DFT results

compound, space group, system, method, remark, calculated band gap [eV]
Cs₂KCo₃Se₆, "C2/m, No. 12", +1.2% isotropic strain within the (100) plane, r2SCAN, -, 0.98
stannite Cu₂CdGeTe₄, -, -0.8% [001] uniaxial strain, r2SCAN, -, 0.16
CaCrBr₅Cl, "P1, No. 1", -, r2SCANh, -, 0.53
Ca₂LaBiO₆, "R-3, No. 148", -, LDA (VWN), -, 2.45
BiSbOS₂, "P4/nmm, No. 129", -, HSE06+D3(BJ), -, 0.50
CaYIr₂Ga, "Imm2, No. 44", +3% [001]/[100] shear strain, HSE06, -, 0.00
FrLiHgS₂, "I-4m2, No. 119", -, HSE12s, -, 2.09
RbLiZnO₂, "I-4m2, No. 119", -, DD-r2SCANH+SOC, -, 5.55
BeCd₂ZnTe₄, "R3m, No. 160", -, MS0, -, 1.31
sodium diselenide (NaSe), "R3m, No. 160", same cell size and shape as NaS, PBEsol+D3(BJ)+SOC, doubtful: the gap is so narrow that the bands may be crossed or inverted, 0.14
Pt3TeS2Se3, P3m1, -, LDA, -, 0.00
La₃Sb₂Se, "P-3m1, No. 164", -, HSE06, -, 0.00
NbMo₂C₂, "R-3m, No. 166", -, r2SCAN, -, 0.00
Pt₂Ag₂Zn, "I4/mmm, No. 139", -, LAK, -, 0.00
Fe₂RuGa₃, "P4/mmm, No. 123", -, PBEsol+DMFT, -, 0.00
Fr₂PdH₆, "Fm-3m, No. 225", under 1 GPa pressure, RS-DDH, -, 5.65